{"formula": "M-phase (P21/c) HfO2 (010) film with 8 layers of metal ions and vacuum on both sides", "case": "zero adsorbate coverage", "xc": "r2SCAN+rVV10", "remark": "not checked against measurements", "surface stress along the cell's 5.09 Å edge (positive if tensile) [N/m]": 0.95, "surface stress perpendicular to the cell's 5.09 Å edge (positive if tensile) [N/m]": 5.06, "magnitude of the shear surface stress along the cell's 5.09 Å edge [N/m]": 0.32}
{"formula": "tetragonal Hf2Au", "sg": "I4/mmm", "case": "structure optimized with r2SCAN", "xc": "r2SCAN+SOC", "ballistic conductance per area (across the (001) plane) [×10¹⁵ S/m²]": 0.271, "ballistic conductance per area (across the (100) plane) [×10¹⁵ S/m²]": 0.357, "ballistic conductance per area (across the (110) plane) [×10¹⁵ S/m²]": 0.382, "ballistic conductance per area (across the (101) plane) [×10¹⁵ S/m²]": 0.351, "ballistic conductance per area (across the (111) plane) [×10¹⁵ S/m²]": 0.378}
{"formula": "C2 dissociation (C2* → 2 C*) on the mixed Al/Ir termination of IrAl(110)", "xc": "rev-vdW-DF2", "remark": "this method missed its lab check; the surface itself rearranges; only an estimate, as no saddle converged", "activation barrier from the adsorbed reactant [eV]": 2.28}
{"formula": "elementary step SiI4* + * → SiI3* + I* on C54-TiSi2(111) with Si termination", "xc": "RPBE//rev-vdW-DF2", "remark": "the saddle is mainly another motion than the bond's breaking", "energy of the transition state relative to the gas-phase reactant [eV]": 0.58}
{"formula": "orthorhombic Cu3Al", "sg": "Pmmn", "case": "0.2 at.% Al excess, a < b", "xc": "r2SCAN + dilute-defect thermodynamics", "remark": "this method missed its lab check on diffusion in compounds; a lower path may exist", "effective activation energy at 300 °C of diffusion by the Al antisite-vacancy pair, formation plus migration (along a) [eV]": 1.77, "effective activation energy at 300 °C of diffusion by the divacancy, formation plus migration (along a) [eV]": 3.52}
{"formula": "asymmetric 33.6° grain boundary (-2 -13 5)/(-3 -3 2) (Σ33) in bcc W", "xc": "RPBE", "remark": "not checked against measurements", "grain boundary energy [J/m²]": 2.4}
{"formula": "gaseous Sn(OEt)⁻", "case": "triplet, anion of: ethoxotin", "xc": "ωB97X-D3(BJ)", "Hirshfeld charge on the Sn atom [e]": -0.51, "Hirshfeld charge on the ethoxo ligand [e]": -0.49, "Hirshfeld spin population on the Sn atom": 1.85, "Hirshfeld spin population on the ethoxo ligand": 0.15}
{"formula": "graphite(0001) surface", "case": "one impact of a neutral 36 eV Ar atom, incident along the normal, aimed at a point 0.1 Å from the highest C atom, on a line that passes 0.10 Å from C at the top and 1.36 Å from C at the top, slab at 0 K, depths below the host's highest atom, negative above it", "xc": "r2SCAN molecular dynamics", "remark": "one trajectory, not a mean", "distance from the projectile to its nearest atom (at 64.4 fs) [Å]": 1.97, "distance from the projectile to its nearest atom (at 77.8 fs) [Å]": 2.66, "distance from the projectile to its nearest atom (at 88.6 fs) [Å]": 3.26, "distance from the projectile to its nearest atom (at 99.2 fs) [Å]": 3.69}
{"formula": "gas-phase dissociation Mo(NtBu)(NH2)⁺ → Mo(NH2)⁺ + NtBu", "xc": "ωB97M-V//ωB97X-D3(BJ)", "remark": "not checked against measurements", "dissociation energy at 0 K [eV]": 4.71}
{"formula": "Si(111), with one H on each top Si atom", "case": "etch step (*Si)SiHCl2 + HF(g) + H2O(g) → *SiH + H2O(g) + SiHCl2F(g) (HF breaking the last Si-Si back bond, with H2O as the proton's relay), 1.15 nm² cell", "xc": "HSE06-D3(BJ)//r2SCAN+rVV10 with a ωB97M-V cluster correction", "remark": "not checked against measurements", "co-adsorption energy of both molecules before reaction (negative if bound) [eV]": -0.72, "reaction energy (from the separated reactants to the separated products) [eV]": -1.04, "reaction energy (from the separated reactants to the adsorbed products, before desorption) [eV]": -1.56, "desorption energy of both gaseous products [eV]": 0.53}
{"formula": "4H-silicon carbide", "sg": "P63mc", "case": "N_i-O_i complex, 4H polytype, charge 0, spin 1/2, about Cs symmetry, nucleus: C with 1 N at 1.35 Å, 1 O at 1.36 Å and 2 Si at 1.89 Å, 1.35 Å from the atom with the most spin", "xc": "HSE06 hybrid DFT", "remark": "this charge is never the stable one", "isotropic ¹³C hyperfine coupling a [MHz]": -12.4, "axial ¹³C hyperfine coupling b (A∥ = a + 2b) [MHz]": 21.9, "net spin on the atom (in its Voronoi cell) [electrons]": 0.165, "net s spin on the atom (in its PAW sphere) [electrons]": 0.002, "net p spin on the atom (in its PAW sphere) [electrons]": 0.095}
{"formula": "gas-phase electron-impact dissociative ionization BiBr + e⁻ → Br⁺ + Bi + 2e⁻", "xc": "r2SCAN-D4//ωB97X-D3(BJ)", "remark": "not checked against measurements", "thermochemical threshold energy at 0 K [eV]": 14.56}
{"formula": "InGaZnO4 in the amorphous phase", "case": "Zn atom (neighbours O at 1.86, 1.91, 1.99 and 2.11 Å; nearest metal In at 2.97 Å; 2.72 Å from the defect) at interstitial H (charge 0; as H on metal; nearest metals Zn at 1.7 Å, Zn at 2.7 Å, Zn at 2.8 Å, Ga at 2.9 Å and Zn at 3.0 Å)", "xc": "r2SCAN meta-GGA", "remark": "a learned potential made the glass; the isotropic part lacks core polarization; this form is never the stable one in HSE06", "isotropic ⁶⁷Zn hyperfine coupling [MHz]": -7.9, "principal ⁶⁷Zn hyperfine value (smallest in size) [MHz]": -7.4, "principal ⁶⁷Zn hyperfine value (middle in size) [MHz]": -7.9, "principal ⁶⁷Zn hyperfine value (largest in size) [MHz]": -8.3}
{"formula": "the reaction Rh(MeCp)* → Rh* + (MeCp)* on Rh(111)", "xc": "harmonic transition-state theory on r2SCAN+rVV10//rev-vdW-DF2", "remark": "the same calculation in rev-vdW-DF2 missed its lab check on barriers; DFT didn't follow the whole path; the slab's lower magnetic state isn't used", "log10 of the forward rate constant in s⁻¹ (200 °C)": 2.2, "log10 of the forward rate constant in s⁻¹ (300 °C)": 3.8, "log10 of the forward rate constant in s⁻¹ (400 °C)": 5.0, "log10 of the backward rate constant in s⁻¹ (300 °C, per site at unit coverages)": 5.4}
{"formula": "gas-phase reaction SiMe3(OSiH3) → SiMe2(OSiH3) + Me", "xc": "a collision-limit estimate on ωB97M-V//PBE0-D3(BJ)", "remark": "not checked against measurements", "log10 of an upper bound on the high-pressure rate constant in s⁻¹ (200 °C)": -25.5, "log10 of an upper bound on the high-pressure rate constant in s⁻¹ (300 °C)": -17.8, "log10 of an upper bound on the high-pressure rate constant in s⁻¹ (400 °C)": -12.3}
{"formula": "amorphous In-Ga-Zn oxide (In:Ga:Zn = 1:3:2)", "case": "In atom (neighbours O at 2.06, 2.06, 2.07, 2.23 and 2.38 Å; nearest metal Ga at 3.05 Å; 3.43 Å from the defect) at an O vacancy (charge +1; the missing O was bonded to 1 In, 1 Ga and 1 Zn; nearest metals Ga at 1.7 Å, Zn at 2.0 Å, In at 2.5 Å, Ga at 3.1 Å and In at 3.4 Å)", "xc": "LAK on r2SCAN geometries", "remark": "a learned potential made the glass; this form is never the stable one in HSE06", "net s spin on the atom (in its PAW sphere) [electrons]": -0.001, "net p spin on the atom (in its PAW sphere) [electrons]": -0.003, "net d spin on the atom (in its PAW sphere) [electrons]": 0.000}
{"formula": "isolated neutral Zn–Tc atom pair", "case": "state: lowest found, energy reference: free atoms", "xc": "scalar-relativistic Hartree-Fock", "remark": "not checked against measurements", "interaction energy (0.3 Å apart) [eV]": 8207.7, "interaction energy (0.35 Å apart) [eV]": 5525.7, "interaction energy (0.4 Å apart) [eV]": 3822.5, "interaction energy (0.45 Å apart) [eV]": 2735.4, "interaction energy (0.5 Å apart) [eV]": 2017.8, "interaction energy (0.6 Å apart) [eV]": 1064.9}
{"formula": "the aqueous equilibrium [Ca(H2O)9]²⁺ + C3H2O4²⁻ ⇌ [Ca(C3H2O4)(H2O)7] + 2 H2O", "case": "ligand, in any protonation state: malonate", "xc": "PBE0-D3(BJ)/SMD//B3LYP-D4 with no outer waters", "remark": "the same calculation in ωB97M-V/SMD missed its lab check; the method's mean absolute error on like measurements is 8.8 log units", "log10 of the binding constant at 25 °C": 11.2}
{"formula": "an isolated pair of neutral B and Ca atoms", "case": "lowest electronic state found, relative to the separate atoms", "xc": "scalar-relativistic Hartree-Fock", "remark": "not checked against measurements", "interaction energy (0.1 Å apart) [eV]": 7542.2, "interaction energy (0.125 Å apart) [eV]": 5316.3, "interaction energy (0.15 Å apart) [eV]": 3946.3, "interaction energy (0.2 Å apart) [eV]": 2382.5, "interaction energy (0.25 Å apart) [eV]": 1529.6, "interaction energy (0.3 Å apart) [eV]": 1021.8}
{"formula": "one germanium atom replacing a host atom 3.4 Å beneath the (100) face of ferromagnetic nickel", "xc": "rev-vdW-DF2", "remark": "this method missed its lab check on pure metals", "substitution energy (Ge taken from solid Ge, Ni returned to ferromagnetic solid Ni) [eV]": -0.87, "segregation energy (from the like site 5.2 Å deep, negative if this site is favored) [eV]": 0.02}
{"formula": "reaction SiHCl3* → SiCl3* + H* on Ru/Si-terminated CsCl-type RuSi(110)", "xc": "rev-vdW-DF2", "remark": "this method missed its lab check; the path may rise further; it probably has a faster way to split; only an estimate, as no saddle converged", "activation barrier from the adsorbed reactant [eV]": 0.03, "energy of the transition state relative to the gas-phase reactant [eV]": -0.36}
{"formula": "the reaction SiH3OCH3* → SiH2OCH3* + H* on Si-terminated TaSi2(10-12)", "xc": "harmonic transition-state theory on rev-vdW-DF2", "remark": "this method missed its lab check on barriers; the surface itself rearranges", "log10 of the backward rate constant in s⁻¹ (300 °C, per site at unit coverages)": 7.9}
{"formula": "hydroxylated monoclinic ZrO2(-111) with 4.5×10¹⁴ cm⁻² bridging OH groups", "case": "reaction O-H* + SiMe3(NMe2) → O-SiMe3* + HNMe2 (first ligand exchange), 1.33 nm² surface cell", "xc": "HSE06-D3(BJ)//r2SCAN+rVV10", "remark": "r2SCAN+rVV10 missed its lab check on barriers", "activation barrier (from the adsorbed state) [eV]": 0.62, "transition-state energy (relative to the separated reactants) [eV]": -0.41, "reverse barrier (from the adsorbed products) [eV]": 1.30, "overall barrier (largest rise from any state to a later one, desorption included) [eV]": 0.62}
{"formula": "the reaction AlH3Cl* + MoCl4* → MoHCl4* + AlH2Cl* on Mo(110)", "xc": "optB88-vdW//rev-vdW-DF2", "remark": "this method puts whole depositions too far uphill; a bond is so stretched that an adsorbate may be little more than its pieces", "reaction energy (each species adsorbed separately) [eV]": 0.60}
{"formula": "the gas-phase dissociative ionization e⁻ + tmeda → (CH3)2NCH2CH2⁺ (rearranged) + NMe2 + 2 e⁻", "case": "parent molecule: tetramethylethylenediamine", "xc": "ωB97M-V//ωB97X-D3(BJ)", "thermochemical threshold energy at 0 K [eV]": 7.93}
{"formula": "gaseous Mn(allyl)", "case": "name: (allyl)manganese", "xc": "ωB97M-V//ωB97X-D3(BJ)", "change in the cation's energy on relaxing from the neutral's geometry [eV]": -0.20, "change in the anion's energy on relaxing from the neutral's geometry [eV]": -0.07}
{"formula": "doubly H-occupied O vacancy in amorphous indium gallium zinc oxide (In:Ga:Zn = 1:3:6)", "case": "site-averaged value", "xc": "HISS + transition-state theory with r2SCAN prefactors", "remark": "a learned potential made the glass; not checked against measurements", "log10 of the lowest-barrier hop's rate per second (charge 0, from two H on metals to one H on metal and a hydroxyl, at 100 °C)": -4.6, "log10 of the lowest-barrier hop's rate per second (charge 0, from two H on metals to one H on metal and a hydroxyl, at 250 °C)": 0.4, "log10 of the lowest-barrier hop's rate per second (charge 0, from two H on metals to one H on metal and a hydroxyl, at 400 °C)": 3.3}
{"formula": "ε-dititanium nitride", "case": "(110) single crystal, transport along [001], fully diffuse surface scattering (p = 0)", "xc": "r2SCAN + a Boltzmann size-effect model", "remark": "not checked against measurements; its bulk resistivity comes from a calculation that missed its lab check", "thin-film resistivity at 295 K (5 nm thick) [μΩ cm]": 17.5, "thin-film resistivity at 295 K (10 nm thick) [μΩ cm]": 15.1, "thin-film resistivity at 295 K (20 nm thick) [μΩ cm]": 14.0}
{"formula": "Sn(NMe2)4 adsorbed on bare NiAl(110)", "case": "molecularly adsorbed at 1.08 per nm²", "xc": "r2SCAN+rVV10", "remark": "partly dissociated, with a bond stretched by over 18%", "shortest bond from adsorbate Sn to surface Ni [Å]": 2.48, "shortest bond from adsorbate N to surface Al [Å]": 1.98, "largest change in Sn-N bond length on adsorption [Å]": 0.420, "largest change in C-N bond length on adsorption [Å]": 0.023, "largest change in C-H bond length on adsorption [Å]": -0.015}
{"formula": "F-doped Janus 2H-MoSSe monolayer, F on the Se sublattice, free-standing", "xc": "r2SCAN+rVV10+SOC", "remark": "such values missed their lab check", "transition level above valence band (+1/0) [eV]": 0.74, "transition level below conduction band (+1/0) [eV]": 0.86, "transition level relative to the vacuum level (+1/0) [eV]": -5.07, "transition level above valence band (0/-1) [eV]": 1.78, "transition level below conduction band (0/-1) [eV]": -0.18, "transition level relative to the vacuum level (0/-1) [eV]": -4.04}
{"formula": "wurtzite-structure ZnO with 33.3% of its cation sites occupied by Mg", "case": "(0001) film, -2% biaxial strain, one Zn32Mg16O48 SQS, single-domain", "xc": "DFT (PBEsol)", "remark": "not checked against measurements", "piezoelectric constant e33 [C/m²]": 1.10, "piezoelectric constant e31 [C/m²]": -0.73, "piezoelectric constant e15 [C/m²]": -0.56, "piezoelectric constant e31,f of a clamped film [C/m²]": -1.25}
{"formula": "In2O3 in the amorphous phase", "case": "O atom (bonded to 3 In; 3.37 Å from the defect) at an O vacancy holding two H (charge 0; as two H on metals; the missing O was bonded to 4 In; nearest metals In at 2.0 Å, In at 2.1 Å, In at 2.9 Å, In at 3.2 Å and In at 3.6 Å)", "xc": "LAK on r2SCAN geometries", "remark": "such values missed their lab check; a learned potential made the glass; the structure isn't a minimum in HSE06", "quadrupole coupling C_Q of ¹⁷O [MHz]": 5.48}